First-principles data

Task: estimate the PBEsol result for GaMg8 (I4/mmm).
Answer: density of states within about 0.4 eV of the Fermi level 0.398 states/eV per atom

Task: estimate the PBEsol result for a neutral Pt vacancy in ZnNiPtTi (I-4m2) (supercell of 32 atoms) (remark: doubtful: the average over energy may be far from the value at the Fermi level itself, and can even change the other way).
Answer: density of states within about 0.4 eV of the Fermi level 0.571 states/eV per atom

Q: What does r²SCAN+D3(BJ)-ATM give for BiAu4Ba (F-43m)?
A: The density of states within about 0.4 eV of the Fermi level is 0.297 states/eV per atom.

Task: estimate the WC result for LaIr2 (Fd-3m).
Answer: density of states within about 0.4 eV of the Fermi level 0.738 states/eV per atom

Task: estimate the LDA result for an Ag-for-Cu substitution (13-fold site) in Cu3Ta (P4/mmm) (site fraction 1/24).
Answer: density of states within about 0.4 eV of the Fermi level 0.608 states/eV per atom

Q: What does r²SCAN+SOC give for Pd4ScCa2Ge3 (P-4m2)?
A: The density of states within about 0.4 eV of the Fermi level is 0.535 states/eV per atom.

Task: estimate the r²SCAN+rVV10 result for Ti substituting for Y in ThSi2-type YSi2 (I41/amd) (1 in 10).
Answer: density of states within about 0.4 eV of the Fermi level 0.431 states/eV per atom

Q: What does PBEsol give for a Pt-for-Co substitution in Co6Ti2B (Fm-3m) (site fraction 1/24)?
A: The density of states within about 0.4 eV of the Fermi level is 0.718 states/eV per atom, the spin polarisation near the Fermi level is -17.67 %, the net spin moment of the cell is 7.901 μB and the largest spin moment on one atom is 0.477 μB.

Task: estimate the PBEsol result for ordered Rh2ZnSn0.5Si0.5 (P4/mmm).
Answer: density of states within about 0.4 eV of the Fermi level 0.321 states/eV per atom

Q: What does r2SCAN give for In2Sr4N (I41/amd)?
A: The density of states within about 0.4 eV of the Fermi level is 0.422 states/eV per atom.

Task: estimate the HSE06 result for Zn substituting for In in CaAu2In (P63/mmc) (1 in 8).
Answer: density of states within about 0.4 eV of the Fermi level 0.327 states/eV per atom

Task: estimate the PBEsol result for RuY7I12 (R-3).
Answer: density of states within about 0.4 eV of the Fermi level 0.535 states/eV per atom, spin polarisation near the Fermi level -5.86 % and largest spin moment on one atom 0.057 μB